First-principles data

According to DFT (r2SCAN), wurtzite AlN:Be (6.25% of cation sites) with compensating N vacancies (2.08% of N sites) (stress-free, single Al45Be3N47 special quasirandom structure, lowest-barrier path found without constraints for polarization reversal in 48 formula units) (remark: not checked against measurements) has a ferroelectric switching barrier of 77.0 meV per formula unit.
According to DFT (LDA), Lu/Ta co-substituted Pca2₁ HfO2 (Lu on 6.25% of cation sites, Ta on 6.25% of cation sites) (stress-free, single Hf28Lu2Ta2O64 special quasirandom structure, lowest-barrier path found without constraints for polarization reversal in 32 formula units) (remark: not checked against measurements) has a ferroelectric switching barrier of 57.9 meV per formula unit.
At the DFT (r2SCAN) level, polar orthorhombic (Pca21) ZrO2 with Ba on 3.12% of the cation sites and compensating vacancies on 1.56% of the O sites ((001) epitaxial film, biaxial strain of -1%, alloy modelled by one Zr31BaO63 SQS, spatially uniform switching by oxygen transit through the metal planes, via Pbcm) (remark: not checked against measurements) shows a ferroelectric switching barrier of 132.8 meV per formula unit, an energy difference between the reversed and initial states at fixed dopant positions of -0.1 meV per formula unit and a Ps = ΔP/2 along the c axis of 63.3 μC cm⁻².
According to DFT (r2SCAN), wurtzite AlN co-doped with Mg (16.7% of cation sites) and V (8.33% of cation sites) (zero stress, one Al36Mg8V4N48 SQS supercell, coherent switching path through the planar layered-hexagonal structure) (remark: not checked against measurements) has a ferroelectric switching barrier of 156.4 meV per formula unit, an energy difference between the reversed and initial states at fixed dopant positions of 6.9 meV per formula unit and a Ps = ΔP/2 along the c axis of 131.1 μC cm⁻².
According to r2SCAN+rVV10, polar orthorhombic (Pca21) HfO2 with B on 6.25% of the cation sites and compensating vacancies on 1.56% of the O sites (σ = 0, one Hf30B2O63 SQS supercell, coherent polarization reversal with polar/spacer layer exchange) (remark: not checked against measurements; the band's highest image may be no saddle; another path to the same state is lower) has a ferroelectric switching barrier of 94.0 meV per formula unit.
At the r2SCAN+rVV10 level, wurtzite GaN alloyed with La at 16.7% of the cation sites (stress-free, single Ga40La8N48 special quasirandom structure, lowest-barrier path found without constraints for polarization reversal in 48 formula units) (remark: not checked against measurements) shows a ferroelectric switching barrier of 65.9 meV per formula unit.
At the DFT (LDA) level, Pca2₁ Hf0.25Zr0.75O2 with an uncompensated oxygen-vacancy concentration of 4.69% of the O sublattice (zero stress, single Zr24Hf8O61 SQS, homogeneous polarization switching via the tetragonal phase) (remark: not checked against measurements) shows a ferroelectric switching barrier of 49.7 meV per formula unit, an energy difference between the reversed and initial states at fixed dopant positions of 0.3 meV per formula unit and a Ps = ΔP/2 along the c axis of 60.1 μC cm⁻².
According to DFT (LDA), polar orthorhombic (Pca21) ZrO2 with Gd on 6.25% of the cation sites, Ge on 3.12% of the cation sites and compensating vacancies on 1.56% of the O sites (stress-free, one quasi-random Zr29Gd2GeO63 cell, uniform polarization reversal with oxygen crossing the cation planes, through Pbcm) (remark: not checked against measurements) has a ferroelectric switching barrier of 120.9 meV per formula unit, an energy difference between the reversed and initial states at fixed dopant positions of 7.5 meV per formula unit and a Ps = ΔP/2 along the c axis of 70.4 μC cm⁻².